First-principles data

Ta-W-Mn compound Ta<sub>2</sub>WMn, (100)-oriented film, about 9 Å thick ({110} on the underlying cubic axes), with Fe for the outermost Mn
functional: r2SCAN
work function φ: 4.70 eV